{"formula": "clean (111) surface of Cu", "case": "reaction NMe2* → MeN=CH2* + H* (ligand's decomposition on a metal; following HNMe2 → NMe2* + H), 0.88 nm² simulation cell", "xc": "transition-state theory on RPBE//r²SCAN+rVV10", "log10 of the rate constant in s⁻¹ at 100 °C": 2.0, "log10 of the rate constant in s⁻¹ at 200 °C": 4.4, "log10 of the rate constant in s⁻¹ at 300 °C": 6.0, "log10 of the rate constant in s⁻¹ at 400 °C": 7.1}
{"formula": "silanol-terminated SiO2(101) in the α-cristobalite structure, αOH = 4.9 OH/nm² (single silanols only)", "case": "reaction O-Mn(EtCp)* + H2S → O-Mn(SH)* + EtCpH (co-reactant's ligand exchange; following O-H* + Mn(EtCp)2 → O-Mn(EtCp)* + EtCpH; the grafted Mn is bonded to one O and one OH of the surface), 1.63 nm² simulation cell", "xc": "transition-state theory on HSE06-D3(BJ)//r²SCAN+rVV10", "remark": "r2SCAN+rVV10 missed its lab check on barriers; the products lie above the transition state", "log k (base 10, s⁻¹) referenced to the adsorbed state, T = 300 °C": 7.9, "log k (base 10, s⁻¹) referenced to the adsorbed state, T = 400 °C": 8.5}
{"formula": "hydrogen-covered GaN(000-1)", "case": "reaction SiH2(g) + H* → SiH3* (insertion in a surface bond) at a surface N atom, 75% H coverage of the top-layer atoms, lateral cell area 1.05 nm²", "xc": "transition-state theory on RPBE//r²SCAN+rVV10", "remark": "not checked against measurements", "log k (base 10, s⁻¹) referenced to the adsorbed state, T = 700 °C": 0.5, "log k (base 10, s⁻¹) referenced to the adsorbed state, T = 900 °C": 2.8, "log k (base 10, s⁻¹) referenced to the adsorbed state, T = 1100 °C": 4.5}
{"formula": "(111) surface of germanium with every outermost atom terminated by a single hydrogen atom", "case": "etch step (*Ge)SiH2F + HF(g) + H2O(g) → *GeH + H2O(g) + SiH2F2(g) (HF breaking the last Si-Ge back bond, with H2O as the proton's relay), lateral cell size: 1.25 nm²", "xc": "transition-state theory on rev-vdW-DF2//r²SCAN+rVV10", "remark": "r2SCAN+rVV10 missed its lab check on barriers", "decadic logarithm of the barrier-crossing rate constant in s⁻¹ from the adsorbed state at 25 °C": 0.0, "decadic logarithm of the barrier-crossing rate constant in s⁻¹ from the adsorbed state at 250 °C": 4.2, "decadic logarithm of the barrier-crossing rate constant in s⁻¹ from the adsorbed state at 600 °C": 6.4}
{"formula": "otherwise clean GaSb(110)", "case": "reaction Al(CH3)2* → AlCH3* + CH3* (decomposition of an adsorbed fragment; the group's CH3 moves to a surface Ga atom that is bonded to its site, and its Al atom bonds to a surface Ga atom that is bonded to its site) at two bonded surface atoms (Ga-CH3 and Sb-Al(CH3)2), 1.58 nm² cell", "xc": "transition-state theory on r²SCAN+rVV10", "remark": "this method missed its lab check on barriers; the surface rearranged as it relaxed", "base-10 logarithm of the rate constant (s⁻¹) at 400 °C, with the start of the path as the reference state": 7.8, "base-10 logarithm of the rate constant (s⁻¹) at 550 °C, with the start of the path as the reference state": 8.6, "base-10 logarithm of the rate constant (s⁻¹) at 700 °C, with the start of the path as the reference state": 9.2}
{"formula": "β-phase Si3N4 (0001) surface functionalized with chlorine at 6.0 atoms/nm² and NH at 6.0 groups/nm²", "case": "etch step (*N)SiCl3 + HCl(g) + H2O(g) → *NH + H2O(g) + SiCl4(g) (HCl breaking the last Si-N back bond, with H2O as the proton's relay; once the site has reacted with 2 HCl), lateral cell size: 1.50 nm²", "xc": "transition-state theory on r²SCAN+rVV10", "remark": "this method missed its lab check on barriers; includes the strain of a crowded layer", "decadic logarithm of the barrier-crossing rate constant in s⁻¹ from the adsorbed state at 25 °C": -12.2, "decadic logarithm of the barrier-crossing rate constant in s⁻¹ from the adsorbed state at 250 °C": -2.4, "decadic logarithm of the barrier-crossing rate constant in s⁻¹ from the adsorbed state at 600 °C": 2.7}
{"formula": "(2×1) Si0.5Ge0.5(100) with one hydrogen atom chemisorbed on each atom of the surface dimers", "case": "etch step (*Ge)(*GeH)(*Si)Si(OH) + H2O(g) → (*Ge)(*Si)Si(OH)2 + *GeH2 (H2O breaking the Si-Ge dimer bond), scission of the 2.46 Å bond at the Si center initially coordinated by one O (1.66 Å), one Si (2.36 Å) and two Ge (2.40, 2.46 Å), 1.22 nm² cell", "xc": "transition-state theory on HSE06-D3(BJ)//r²SCAN+rVV10", "remark": "r2SCAN+rVV10 missed its lab check on barriers; one random arrangement of the alloy", "decadic logarithm of the barrier-crossing rate constant in s⁻¹ from the adsorbed state at 25 °C": -9.2, "decadic logarithm of the barrier-crossing rate constant in s⁻¹ from the adsorbed state at 250 °C": 0.0, "decadic logarithm of the barrier-crossing rate constant in s⁻¹ from the adsorbed state at 600 °C": 4.8}
{"formula": "hydroxylated α-Al2O3(0001), with 15.3 bridging OH per nm²", "case": "reaction O-H* + Al2Cl6 → O-Al2Cl5* + HCl (first ligand exchange), computational cell spanning 1.37 nm^2", "xc": "transition-state theory on RPBE//r²SCAN+rVV10", "remark": "r2SCAN+rVV10 missed its lab check on barriers; a barrierless path may exist; a higher saddle may lie on the way", "decadic logarithm of the unimolecular rate constant (s⁻¹) for reaction of the adsorbed complex at 100 °C": 0.6, "decadic logarithm of the unimolecular rate constant (s⁻¹) for reaction of the adsorbed complex at 200 °C": 3.3, "decadic logarithm of the unimolecular rate constant (s⁻¹) for reaction of the adsorbed complex at 300 °C": 5.0, "decadic logarithm of the unimolecular rate constant (s⁻¹) for reaction of the adsorbed complex at 400 °C": 6.3}
{"formula": "hexagonal La2O3(0001) hydroxylated to 10.0 OH/nm²", "case": "reaction O-H* + O-AlMe2* → (O)2AlMe* + CH4 (later ligand exchange; following O-H* + AlMe3 → O-AlMe2* + CH4; the grafted Al is bonded to one O and one OH of the surface), 1.20 nm² simulation cell", "xc": "transition-state theory on rev-vdW-DF2//r²SCAN+rVV10", "remark": "r2SCAN+rVV10 missed its lab check on barriers; may be largely strain; other bonds change too", "log10 of the rate constant in s⁻¹ at 100 °C": -3.1, "log10 of the rate constant in s⁻¹ at 200 °C": 0.1, "log10 of the rate constant in s⁻¹ at 300 °C": 2.2, "log10 of the rate constant in s⁻¹ at 400 °C": 3.7}
{"formula": "monoclinic HfO2(-111) ALD starting surface with 2.3 terminal hydroxyls and 2.3 bridging hydroxyls (OH) per nm²", "case": "reaction O-H* + O-Ti(OiPr)3* → (O)2Ti(OiPr)2* + iPrOH (later ligand exchange; following O-H* + Ti(OiPr)4 → O-Ti(OiPr)3* + iPrOH; the grafted Ti is bonded to two O of the surface), 1.31 nm² simulation cell", "xc": "transition-state theory on HSE06-D3(BJ)//r²SCAN+rVV10", "remark": "r2SCAN+rVV10 missed its lab check on barriers; a higher saddle may lie on the way; a lower path may exist; the products lie above the transition state", "log10 of the rate constant in s⁻¹ at 100 °C": -5.9, "log10 of the rate constant in s⁻¹ at 200 °C": -2.0, "log10 of the rate constant in s⁻¹ at 300 °C": 0.5, "log10 of the rate constant in s⁻¹ at 400 °C": 2.3}
{"formula": "I-terminated Si(100)-(2×1), one I per dimer atom", "case": "etch step (*Si)2(*SiI)SiI → the surface without it + SiI2(g) (SiI2 leaving, with its neighbour's I), in-plane supercell area: 1.18 nm2", "xc": "transition-state theory on RPBE//r²SCAN+rVV10", "remark": "r2SCAN+rVV10 missed its lab check on barriers; for the first to leave a perfect terrace; includes the strain of a crowded layer; the saddle may be that of another motion", "log10 of the rate constant for crossing the barrier (in s⁻¹) at 25 °C": -36.6, "log10 of the rate constant for crossing the barrier (in s⁻¹) at 250 °C": -14.6, "log10 of the rate constant for crossing the barrier (in s⁻¹) at 600 °C": -2.8}
{"formula": "hydrogen-covered InN(000-1)", "case": "reaction GaCl3(g) + H* → GaCl2* + HCl(g) (exchange with a surface group; the molecule's Cl atom bonds to the surface group's H atom, and the rest of the molecule stays on the surface) at a surface N atom, 75% H coverage of the top-layer atoms, lateral cell area 1.30 nm²", "xc": "transition-state theory on rev-vdW-DF2//r²SCAN+rVV10", "remark": "not checked against measurements; the products lie above the transition state; the saddle may be that of another motion", "log k (base 10, s⁻¹) referenced to the adsorbed state, T = 400 °C": -5.4, "log k (base 10, s⁻¹) referenced to the adsorbed state, T = 550 °C": -1.8, "log k (base 10, s⁻¹) referenced to the adsorbed state, T = 700 °C": 0.7}
{"formula": "4H-SiC(000-1) slab whose top-layer C atoms are each capped with a single H", "case": "etch step (*Si)3CH + NF2(g) → (*Si)3C• + NHF2(g) (NF2• taking H), lateral cell size: 0.98 nm²", "xc": "transition-state theory on HSE06-D3(BJ)//r²SCAN+rVV10 with a CCSD(T) cluster correction", "remark": "this method missed its lab check on barriers; its electronic state is in doubt; on the hexagonally stacked one of this polytype's two terraces; semilocal DFT tends to lower or remove radicals' barriers; the products lie above the transition state", "decadic logarithm of the barrier-crossing rate constant in s⁻¹ from the adsorbed state at 25 °C": -4.1}
{"formula": "otherwise H-covered diamond(111)", "case": "reaction NH2* → NH* + H* (decomposition of an adsorbed fragment; the group's H moves to a surface C atom that is two bonds from its site) at two neighbouring top atoms (C-NH2 and bare C), 0.88 nm² cell", "xc": "transition-state theory on r²SCAN+rVV10", "remark": "this method missed its lab check on barriers", "log₁₀(k/s⁻¹) for barrier crossing at 700 °C": 6.5, "log₁₀(k/s⁻¹) for barrier crossing at 900 °C": 7.6, "log₁₀(k/s⁻¹) for barrier crossing at 1100 °C": 8.4}
{"formula": "Au(111) at a terrace loading of 3.4 F/nm²", "case": "etch step *AuF + *F → AuF2(g) (the Au is an adatom, and takes F from the terrace), in-plane supercell area: 1.16 nm2", "xc": "transition-state theory on r²SCAN+rVV10", "remark": "not checked against measurements; the products lie above the transition state", "lg(k/s⁻¹) at 25 °C, reactant state an intermediate": 6.8, "lg(k/s⁻¹) at 250 °C, reactant state an intermediate": 9.3, "lg(k/s⁻¹) at 600 °C, reactant state an intermediate": 10.6}
{"formula": "hydroxylated bixbyite In2O3(111), with 3.4 bridging OH per nm²", "case": "reaction OH* + MeOH → OMe* + H2O (surface group's replacement), 1.78 nm² cell", "xc": "transition-state theory on ωB97M-V//r²SCAN+rVV10", "remark": "not checked against measurements; the barrier may be largely the molecule's release from another site; the products lie above the transition state", "log k (base 10, s⁻¹) referenced to the adsorbed state, T = 100 °C": 6.1, "log k (base 10, s⁻¹) referenced to the adsorbed state, T = 200 °C": 7.5, "log k (base 10, s⁻¹) referenced to the adsorbed state, T = 300 °C": 8.4, "log k (base 10, s⁻¹) referenced to the adsorbed state, T = 400 °C": 9.1}
{"formula": "(100)-oriented LiF surface", "case": "ligand transfer F* + Sn(CH3)4 → CH3* + SnF(CH3)3, which hands CH3 to a top Li atom (originally bonded to 5 F), in-plane supercell area: 1.18 nm2", "xc": "transition-state theory on HSE06-D3(BJ)//r²SCAN+rVV10", "remark": "r2SCAN+rVV10 missed its lab check on barriers; a lower path may exist; the products lie above the transition state", "common logarithm of the elementary-step rate constant in s⁻¹ at 150 °C, referenced to the adsorbed state": -21.5, "common logarithm of the elementary-step rate constant in s⁻¹ at 250 °C, referenced to the adsorbed state": -15.0, "common logarithm of the elementary-step rate constant in s⁻¹ at 350 °C, referenced to the adsorbed state": -10.6}